DFT results

Formula; Symmetry; Case; Functional; Result
Ag2MgSiS4; I-42m, #121; Ga substituting for Si (GaSi), sublattice concentration 1/4; r²SCAN; "lattice constant a 5.482 Å; lattice constant c 11.63 Å; mean distance from the doped site to its 4 nearest neighbours 2.275 Å; change in volume per atom 0.735 %"
PoO2; Fm-3m; Bi substituting for Po, 1 in 16; r²SCAN; "lattice constant a 5.457 Å; mean distance from the doped site to its 8 nearest neighbours 2.379 Å; change in volume per atom 0.211 %"
indium zinc bromide (InZnBr3); P1, #1; -; PBEsol; "lattice constant a 6.479 Å; lattice constant b 6.601 Å; lattice constant c 8.336 Å"
Bi2Sc2Sb2Te9; Cm, #8; -; r2SCAN+D3(BJ); "lattice constant a 21.08 Å; lattice constant b 4.234 Å; lattice constant c 14.43 Å; density 6.394 g/cm³; mean distance to the nearest neighbour 2.938 Å; β of the conventional cell 130.0 °"
gallium aluminum antimonide (Ga5AlSb6); Pm, #6; Te substituting for Sb (TeSb) (site 5 of 6), sublattice concentration 1/12; r²SCAN; "lattice constant a 7.571 Å; lattice constant b 4.374 Å; lattice constant c 10.67 Å; mean distance from the doped site to its 4 nearest neighbours 2.764 Å; change in volume per atom 1.750 %"
TlYGeBr6; P312, #149; -; HSE06; "lattice constant a 7.279 Å; lattice constant c 7.335 Å; density 4.171 g/cm³; mean distance to the nearest neighbour 2.868 Å; shortest distance between two atoms 2.801 Å"
lithium scandium iodide (LiScI4); C2/m, #12; Te substituting for I (TeI) (next to 1 Li and 2 Sc), sublattice concentration 1/24; r2SCAN+D3(BJ); "lattice constant a 15.39 Å; lattice constant b 4.156 Å; lattice constant c 7.232 Å; mean distance from the doped site to its 3 nearest neighbours 3.013 Å; change in volume per atom -0.031 %"
WRb3O3F3; R3, #146; -; PBEsol; "lattice constant a 6.441 Å; lattice constant c 15.78 Å"
InTi2N MAX phase; -; Mg substituting for In (MgIn), sublattice concentration 1/8; r²SCAN; "lattice constant a 3.068 Å; lattice constant c 14.04 Å; mean distance from the doped site to its 12 nearest neighbours 3.030 Å; change in volume per atom 0.038 %"
actinium cadmium bismuth oxide (AcCd2BiO6); R3, #146; -; r²SCAN; "lattice constant a 5.846 Å; lattice constant c 15.44 Å"
K2NaInAs2; C2/c; P substituting for As, 1 in 8; HSE06; "lattice constant a 9.587 Å; lattice constant b 15.29 Å; lattice constant c 6.781 Å; mean distance from the doped site to its 4 nearest neighbours 2.792 Å; change in volume per atom -0.863 %"
rock-salt YS; -; Se substituting for S (SeS), 25% Se-doped; r²SCAN; "lattice constant a 5.586 Å; mean distance from the doped site to its 6 nearest neighbours 2.793 Å; change in volume per atom 3.448 %"
lanthanum gold arsenide (LaAu3As2); P-1, #2; Ba substituting for La (BaLa), sublattice concentration 1/4; PBEsol; "lattice constant a 4.380 Å; lattice constant b 7.863 Å; lattice constant c 8.565 Å; mean distance from the doped site to its 12 nearest neighbours 3.368 Å; change in volume per atom 0.120 %"
Al4P2AsSb; Amm2, #38; Te substituting for As (TeAs), sublattice concentration 1/6; r²SCAN; "lattice constant a 4.033 Å; lattice constant b 8.077 Å; lattice constant c 11.47 Å; mean distance from the doped site to its 4 nearest neighbours 2.718 Å; change in volume per atom 0.817 %"
strontium antimonide (Sr4Sb3); I-43d, #220; -; r²SCAN; lattice constant a 10.00 Å
copper zinc aluminum telluride (Cu2ZnAlTe4); Fmm2, #42; -; r²SCAN; "lattice constant a 8.406 Å; lattice constant b 8.426 Å; lattice constant c 12.23 Å; density 5.598 g/cm³; mean distance to the nearest neighbour 2.582 Å; mean distance from Zn to its 4 nearest neighbours 2.639 Å"